DFT results

## PrNi2Sn2 (I4/mmm), 119Sn Mössbauer spectrum
DFT (r2SCAN) results
Sn Mössbauer shift δ (w.r.t. CaSnO$_3$ or SnO$_2$): 1.71 mm/s
Sn quadrupole splitting: -1.11 mm/s
tin electric field gradient (V$_{zz}$): 13.3 ×10²¹ V/m²
(V$_{xx}$ − V$_{yy}$)/V$_{zz}$ at the Sn site: 0.00

## NiSnS (Pca2$_1$, orthorhombic), Mössbauer signal from 119Sn nuclei
DFT (r2SCAN) results
Sn Mössbauer shift δ (w.r.t. CaSnO$_3$ or SnO$_2$): 2.22 mm/s
Sn quadrupole splitting: -1.27 mm/s
tin electric field gradient (V$_{zz}$): 15.0 ×10²¹ V/m²
(V$_{xx}$ − V$_{yy}$)/V$_{zz}$ at the Sn site: 0.33

## Au$_2$SnTe$_3$ (Imm2, orthorhombic), Mössbauer signal from 119Sn nuclei
r2SCAN+rVV10 results
Sn Mössbauer shift δ (w.r.t. CaSnO$_3$ or SnO$_2$): 2.31 mm/s
Sn quadrupole splitting: 0.67 mm/s
tin electric field gradient (V$_{zz}$): -7.34 ×10²¹ V/m²
(V$_{xx}$ − V$_{yy}$)/V$_{zz}$ at the Sn site: 0.79

## Li$_5$Au$_6$Sn (Immm, orthorhombic), Mössbauer signal from 119Sn nuclei
DFT (r2SCAN) results
Sn Mössbauer shift δ (w.r.t. CaSnO$_3$ or SnO$_2$): 1.90 mm/s
Sn quadrupole splitting: -0.17 mm/s
tin electric field gradient (V$_{zz}$): 2.08 ×10²¹ V/m²
(V$_{xx}$ − V$_{yy}$)/V$_{zz}$ at the Sn site: 0.14

## TlIn$_2$SnBr$_5$ (Cmc2$_1$, orthorhombic), Mössbauer signal from 119Sn nuclei
r2SCAN+rVV10 results
Sn Mössbauer shift δ (w.r.t. CaSnO$_3$ or SnO$_2$): 4.20 mm/s
Sn quadrupole splitting: 0.11 mm/s
tin electric field gradient (V$_{zz}$): -1.17 ×10²¹ V/m²
(V$_{xx}$ − V$_{yy}$)/V$_{zz}$ at the Sn site: 0.77

## La7Sn (Fm-3m), 119Sn Mössbauer spectrum
DFT (r2SCAN) results
Sn Mössbauer shift δ (w.r.t. CaSnO$_3$ or SnO$_2$): 1.81 mm/s
Sn quadrupole splitting: 0.00 mm/s

## TiAuSn (P6$_3$mc, hexagonal), Mössbauer signal from 119Sn nuclei
DFT (r2SCAN) results
Sn Mössbauer shift δ (w.r.t. CaSnO$_3$ or SnO$_2$): 1.55 mm/s
Sn quadrupole splitting: -0.74 mm/s
tin electric field gradient (V$_{zz}$): 8.92 ×10²¹ V/m²
(V$_{xx}$ − V$_{yy}$)/V$_{zz}$ at the Sn site: 0.01

## Sc$_3$CuAl$_3$Sn$_2$ (P-62m, hexagonal), Mössbauer signal from 119Sn nuclei
DFT (r2SCAN) results
Sn Mössbauer shift δ (w.r.t. CaSnO$_3$ or SnO$_2$): 1.74 mm/s
Sn quadrupole splitting: 0.87 mm/s
tin electric field gradient (V$_{zz}$): -10.5 ×10²¹ V/m²
(V$_{xx}$ − V$_{yy}$)/V$_{zz}$ at the Sn site: 0.00

## AgCm$_3$SnS$_7$ (P6$_3$, hexagonal), Mössbauer signal from 119Sn nuclei
DFT (r2SCAN) results
Sn Mössbauer shift δ (w.r.t. CaSnO$_3$ or SnO$_2$): 1.37 mm/s
Sn quadrupole splitting: 0.27 mm/s
tin electric field gradient (V$_{zz}$): -3.31 ×10²¹ V/m²
(V$_{xx}$ − V$_{yy}$)/V$_{zz}$ at the Sn site: 0.00

## Sc$_4$Pt$_3$Sn (R-3m, rhombohedral), Mössbauer signal from 119Sn nuclei
DFT (r2SCAN) results
Sn Mössbauer shift δ (w.r.t. CaSnO$_3$ or SnO$_2$): 1.85 mm/s
Sn quadrupole splitting: 0.39 mm/s
tin electric field gradient (V$_{zz}$): -4.68 ×10²¹ V/m²
(V$_{xx}$ − V$_{yy}$)/V$_{zz}$ at the Sn site: 0.00

## SrMgGaSn2 (I-4m2), 119Sn Mössbauer spectrum
DFT (r2SCAN) results
Sn Mössbauer shift δ (w.r.t. CaSnO$_3$ or SnO$_2$): 2.21 mm/s
Sn quadrupole splitting: 1.57 mm/s
tin electric field gradient (V$_{zz}$): -18.4 ×10²¹ V/m²
(V$_{xx}$ − V$_{yy}$)/V$_{zz}$ at the Sn site: 0.40

## Li2PbSnBr6 (R3), 119Sn Mössbauer spectrum
r2SCAN+rVV10 results
Sn Mössbauer shift δ (w.r.t. CaSnO$_3$ or SnO$_2$): 4.10 mm/s
Sn quadrupole splitting: 0.26 mm/s
tin electric field gradient (V$_{zz}$): -3.15 ×10²¹ V/m²
(V$_{xx}$ − V$_{yy}$)/V$_{zz}$ at the Sn site: 0.00

## Ti$_3$Pd$_6$Sn (P-1, triclinic), Mössbauer signal from 119Sn nuclei
DFT (r2SCAN) results
Sn Mössbauer shift δ (w.r.t. CaSnO$_3$ or SnO$_2$): 1.56 mm/s
Sn quadrupole splitting: 0.92 mm/s
tin electric field gradient (V$_{zz}$): -10.2 ×10²¹ V/m²
(V$_{xx}$ − V$_{yy}$)/V$_{zz}$ at the Sn site: 0.77

## Ba3U2SnS9 (P-3m1), 119Sn Mössbauer spectrum
r2SCAN+rVV10 results
Sn Mössbauer shift δ (w.r.t. CaSnO$_3$ or SnO$_2$): 2.48 mm/s
Sn quadrupole splitting: 0.13 mm/s
tin electric field gradient (V$_{zz}$): -1.51 ×10²¹ V/m²
(V$_{xx}$ − V$_{yy}$)/V$_{zz}$ at the Sn site: 0.00

## TiFe$_4$Sn (F-43m, cubic), Mössbauer signal from 119Sn nuclei
DFT (r2SCAN) results
Sn Mössbauer shift δ (w.r.t. CaSnO$_3$ or SnO$_2$): 1.32 mm/s
Sn quadrupole splitting: 0.00 mm/s

## MgSnVF$_6$ (P-31c, trigonal), Mössbauer signal from 119Sn nuclei
DFT (r2SCAN) results
Sn Mössbauer shift δ (w.r.t. CaSnO$_3$ or SnO$_2$): 4.63 mm/s
Sn quadrupole splitting: 0.14 mm/s
tin electric field gradient (V$_{zz}$): -1.72 ×10²¹ V/m²
(V$_{xx}$ − V$_{yy}$)/V$_{zz}$ at the Sn site: 0.00

## Ni$_9$AlSn$_2$ (P4/mmm, tetragonal), Mössbauer signal from 119Sn nuclei
DFT (r2SCAN) results
Sn Mössbauer shift δ (w.r.t. CaSnO$_3$ or SnO$_2$): 1.42 mm/s
Sn quadrupole splitting: -0.14 mm/s
tin electric field gradient (V$_{zz}$): 1.70 ×10²¹ V/m²
(V$_{xx}$ − V$_{yy}$)/V$_{zz}$ at the Sn site: 0.00

## antiperovskite Sc$_3$SnC, Mössbauer signal from 119Sn nuclei
DFT (r2SCAN) results
Sn Mössbauer shift δ (w.r.t. CaSnO$_3$ or SnO$_2$): 1.61 mm/s
Sn quadrupole splitting: 0.00 mm/s

## Pd$_8$Ga$_2$Sn (Immm, orthorhombic), Mössbauer signal from 119Sn nuclei
DFT (r2SCAN) results
Sn Mössbauer shift δ (w.r.t. CaSnO$_3$ or SnO$_2$): 1.49 mm/s
Sn quadrupole splitting: 0.33 mm/s
tin electric field gradient (V$_{zz}$): -3.94 ×10²¹ V/m²
(V$_{xx}$ − V$_{yy}$)/V$_{zz}$ at the Sn site: 0.04

## Ba$_2$In$_{15}$Sn$_2$ (R-3m, rhombohedral), Mössbauer signal from 119Sn nuclei
DFT (r2SCAN) results
Sn Mössbauer shift δ (w.r.t. CaSnO$_3$ or SnO$_2$): 2.97 mm/s
Sn quadrupole splitting: 0.29 mm/s
tin electric field gradient (V$_{zz}$): -3.46 ×10²¹ V/m²
(V$_{xx}$ − V$_{yy}$)/V$_{zz}$ at the Sn site: 0.00

## MgCoSnO$_4$ (Imma, orthorhombic), Mössbauer signal from 119Sn nuclei
DFT (r2SCAN) results
Sn Mössbauer shift δ (w.r.t. CaSnO$_3$ or SnO$_2$): 0.26 mm/s
Sn quadrupole splitting: 0.79 mm/s
tin electric field gradient (V$_{zz}$): -8.82 ×10²¹ V/m²
(V$_{xx}$ − V$_{yy}$)/V$_{zz}$ at the Sn site: 0.72

## ZnTi$_2$Sn$_2$O$_7$ (C2/c, monoclinic), Mössbauer signal from 119Sn nuclei
r2SCAN+rVV10 results
Sn Mössbauer shift δ (w.r.t. CaSnO$_3$ or SnO$_2$): 3.27 mm/s
Sn quadrupole splitting: 2.22 mm/s
tin electric field gradient (V$_{zz}$): -26.2 ×10²¹ V/m²
(V$_{xx}$ − V$_{yy}$)/V$_{zz}$ at the Sn site: 0.37

## Sr$_2$Rh$_4$SnSb$_3$ (P-4m2, tetragonal), Mössbauer signal from 119Sn nuclei
DFT (r2SCAN) results
Sn Mössbauer shift δ (w.r.t. CaSnO$_3$ or SnO$_2$): 1.74 mm/s
Sn quadrupole splitting: 1.18 mm/s
tin electric field gradient (V$_{zz}$): -14.2 ×10²¹ V/m²
(V$_{xx}$ − V$_{yy}$)/V$_{zz}$ at the Sn site: 0.00

## Ca2SnN (Cmcm), 119Sn Mössbauer spectrum
DFT (r2SCAN) results
Sn Mössbauer shift δ (w.r.t. CaSnO$_3$ or SnO$_2$): 2.28 mm/s
Sn quadrupole splitting: 0.86 mm/s
tin electric field gradient (V$_{zz}$): -9.75 ×10²¹ V/m²
(V$_{xx}$ − V$_{yy}$)/V$_{zz}$ at the Sn site: 0.62

## Li$_2$CdSn (Fm-3m, cubic), Mössbauer signal from 119Sn nuclei
DFT (r2SCAN) results
Sn Mössbauer shift δ (w.r.t. CaSnO$_3$ or SnO$_2$): 2.15 mm/s
Sn quadrupole splitting: 0.00 mm/s

## Y$_3$Rh$_2$Sn (P4/mmm, tetragonal), Mössbauer signal from 119Sn nuclei
DFT (r2SCAN) results
Sn Mössbauer shift δ (w.r.t. CaSnO$_3$ or SnO$_2$): 2.05 mm/s
Sn quadrupole splitting: 1.43 mm/s
tin electric field gradient (V$_{zz}$): -17.2 ×10²¹ V/m²
(V$_{xx}$ − V$_{yy}$)/V$_{zz}$ at the Sn site: 0.00

## HgIn$_2$SnBr$_4$ (C2/m, monoclinic), Mössbauer signal from 119Sn nuclei
r2SCAN+rVV10 results
Sn Mössbauer shift δ (w.r.t. CaSnO$_3$ or SnO$_2$): 4.21 mm/s
Sn quadrupole splitting: -0.15 mm/s
tin electric field gradient (V$_{zz}$): 1.81 ×10²¹ V/m²
(V$_{xx}$ − V$_{yy}$)/V$_{zz}$ at the Sn site: 0.02

## CaAgSn$_2$ (Cmcm, orthorhombic), Mössbauer signal from 119Sn nuclei
DFT (r2SCAN) results
Sn Mössbauer shift δ (w.r.t. CaSnO$_3$ or SnO$_2$): 2.27 mm/s
Sn quadrupole splitting: 1.03 mm/s
tin electric field gradient (V$_{zz}$): -10.9 ×10²¹ V/m²
(V$_{xx}$ − V$_{yy}$)/V$_{zz}$ at the Sn site: 0.95

## CaAg$_6$Sn$_2$ (P4/mmm, tetragonal), Mössbauer signal from 119Sn nuclei
DFT (r2SCAN) results
Sn Mössbauer shift δ (w.r.t. CaSnO$_3$ or SnO$_2$): 1.87 mm/s
Sn quadrupole splitting: -0.81 mm/s
tin electric field gradient (V$_{zz}$): 9.82 ×10²¹ V/m²
(V$_{xx}$ − V$_{yy}$)/V$_{zz}$ at the Sn site: 0.00

## ZnSnF$_6$ (P-31c, trigonal), Mössbauer signal from 119Sn nuclei
DFT (r2SCAN) results
Sn Mössbauer shift δ (w.r.t. CaSnO$_3$ or SnO$_2$): -0.33 mm/s
Sn quadrupole splitting: 0.13 mm/s
tin electric field gradient (V$_{zz}$): -1.54 ×10²¹ V/m²
(V$_{xx}$ − V$_{yy}$)/V$_{zz}$ at the Sn site: 0.00

## K$_2$Tl$_2$SnO$_6$ (C2/m, monoclinic), Mössbauer signal from 119Sn nuclei
DFT (r2SCAN) results
Sn Mössbauer shift δ (w.r.t. CaSnO$_3$ or SnO$_2$): 0.31 mm/s
Sn quadrupole splitting: -0.41 mm/s
tin electric field gradient (V$_{zz}$): 4.94 ×10²¹ V/m²
(V$_{xx}$ − V$_{yy}$)/V$_{zz}$ at the Sn site: 0.08

## Hf$_4$Sn$_2$CN (P-3m1, trigonal), Mössbauer signal from 119Sn nuclei
DFT (r2SCAN) results
Sn Mössbauer shift δ (w.r.t. CaSnO$_3$ or SnO$_2$): 1.96 mm/s
Sn quadrupole splitting: 2.10 mm/s
tin electric field gradient (V$_{zz}$): -25.3 ×10²¹ V/m²
(V$_{xx}$ − V$_{yy}$)/V$_{zz}$ at the Sn site: 0.00